According to r2SCAN+rVV10, In substituting for Ge (site 1 of 2) in Al2Ge2O7 (P21/m) (1 in 8) has a total spin magnetic moment of the cell of 1 μB and a maximum site-projected spin moment of 0.434 μB.
According to r2SCAN+D3(BJ), a Ti dopant on a Ba site (Ti_Ba) in perovskite barium stannate (1 of 7 replaced) (remark: doubtful: the moment doesn't fit the electron count, so bands are partly filled on this k-mesh) has a total spin magnetic moment of the cell of 1.395 μB and a maximum site-projected spin moment of 0.908 μB.
At the LDA level, a Ta dopant on a Hf site (Ta_Hf) (site 2 of 2) in trigonal ZrHf4S10 (P-3m1) (1 of 12 replaced) (remark: doubtful: the moment doesn't fit the electron count, so bands are partly filled on this k-mesh) shows a total spin magnetic moment of the cell of 0.560 μB and a maximum site-projected spin moment of 0.221 μB.
At the r²SCAN level, C substituting for Se in zinc-blende ZnSe (F-43m) (1 in 16) (remark: doubtful: the moment doesn't fit the electron count, so bands are partly filled on this k-mesh) shows a total spin magnetic moment of the cell of 0.889 μB and a maximum site-projected spin moment of 0.288 μB.
According to r²SCAN, an Ir dopant on a Nb site (Ir_Nb) in orthorhombic NbLa3O7 (Cmcm) (1 of 4 replaced) has a total spin magnetic moment of the cell of 2 μB and a maximum site-projected spin moment of 0.998 μB.
According to r²SCAN, a neutral vacancy on the N sublattice (V_N) in tetragonal CaLiN (P4_2/mmc) (simulation box of 24 atoms) (remark: doubtful) has a total spin magnetic moment of the cell of 1 μB.
According to MGGAC, a Fe dopant on an Al site (Fe_Al) (site 1 of 2) in trigonal Al2In4P3As3 (P3m1) (1 of 8 replaced) has a total spin magnetic moment of the cell of 5 μB and a maximum site-projected spin moment of 3.790 μB.
According to r²SCAN, a Se dopant on a Cl site (Se_Cl) (site 1 of 2) in rhombohedral CaNa2GeCl6 (R3) (1 of 24 replaced) has a total spin magnetic moment of the cell of 1 μB and a maximum site-projected spin moment of 0.260 μB.
At the r2SCAN+D3(BJ) level, a H dopant on an O site (H_O) (site 1 of 7) in monoclinic V4Ba3O13 (C2/c) (1 of 26 replaced) shows a total spin magnetic moment of the cell of 1 μB and a maximum site-projected spin moment of 0.353 μB.
At the r2SCAN+rVV10 level, Se substituting for I in InTeI (C2/m) (1 in 12) shows a total spin magnetic moment of the cell of 1 μB and a maximum site-projected spin moment of 0.567 μB.
At the r²SCAN level, a Cl dopant on a S site (Cl_S) (4-fold site) in monoclinic VCu3Ba2S6 (C2/c) (1 of 12 replaced) shows a total spin magnetic moment of the cell of 1 μB and a maximum site-projected spin moment of 1.029 μB.
According to r2SCAN+D3(BJ)-ATM, a S dopant on a Cl site (S_Cl) (4-fold site) in triclinic potassium trichloride (KCl3) (P-1) (1 of 24 replaced) has a total spin magnetic moment of the cell of 1 μB and a maximum site-projected spin moment of 0.447 μB.
According to PBEsol+D3(BJ), Te substituting for Sb in KBaSb (F-43m) (1 in 8) (remark: doubtful) has a total spin magnetic moment of the cell of 0.245 μB and a maximum site-projected spin moment of 0.021 μB.
At the PBEsol level, Sb substituting for Te in CsRbTe (P4/nmm) (1 in 8) shows a total spin magnetic moment of the cell of 1 μB and a maximum site-projected spin moment of 0.630 μB.
At the r²SCAN level, a Cl dopant on a F site (Cl_F) (3-fold site) in triclinic nickel tetrafluoride (NiF4) (P-1) (1 of 28 replaced) shows a total spin magnetic moment of the cell of 14 μB and a maximum site-projected spin moment of 1.750 μB.
According to TM, a neutral Na vacancy in Na2HgBr4 (Cmmm) (28-atom cell) has a total spin magnetic moment of the cell of 0.998 μB and a maximum site-projected spin moment of 0.074 μB.
According to SOGGA, a Si dopant on a P site (Si_P) in trigonal MnBaP2S8 (P-3) (1 of 6 replaced) (remark: doubtful: the moment doesn't fit the electron count, so bands are partly filled on this k-mesh) has a total spin magnetic moment of the cell of 8.288 μB and a maximum site-projected spin moment of 2.798 μB.
At the N12 level, a B dopant on a C site (B_C) in hexagonal magnesium cyanamide (MgCN2) (P6_3/mmc) (dopant: B, 12.5%) (remark: doubtful: the moment doesn't fit the electron count, so bands are partly filled on this k-mesh) shows a total spin magnetic moment of the cell of 0.850 μB and a maximum site-projected spin moment of 0.216 μB.
At the r2SCAN+D3(BJ)-ATM level, an As dopant on a Se site (As_Se) (next to 4 La and 1 Se) in monoclinic lanthanum diselenide (LaSe2) (C2/m) (1 of 16 replaced) shows a total spin magnetic moment of the cell of 1 μB and a maximum site-projected spin moment of 0.300 μB.
According to TASK, Sb substituting for Se in Gd5Se2O10Br3 (C2/m) (1 in 4) has a total spin magnetic moment of the cell of 71 μB and a maximum site-projected spin moment of 6.752 μB.
According to DD-r2SCANH, neutral antisite Al on the Sb sublattice (Al_Sb) in orthorhombic Al4PAsSb2 (Amm2) (simulation box of 48 atoms) has a total spin magnetic moment of the cell of 2 μB and a maximum site-projected spin moment of 0.318 μB.
At the mBEEF level, a C dopant on an O site (C_O) in trigonal Ru2SrO6 (P-31m) (dopant: C, 16.7%) (remark: doubtful) shows a total spin magnetic moment of the cell of 0.176 μB and a maximum site-projected spin moment of 0.079 μB.
According to PBEsol, Ga substituting for Co in CoAl11 (P-3m1) (1 in 4) (remark: doubtful) has a total spin magnetic moment of the cell of 0.746 μB.
According to LDA, As substituting for Se (next to 3 Bi) in Ca2Bi2Se5 (P-3m1) (5% As) (remark: doubtful: the moment doesn't fit the electron count, so bands are partly filled on this k-mesh) has a total spin magnetic moment of the cell of 0.513 μB and a maximum site-projected spin moment of 0.141 μB.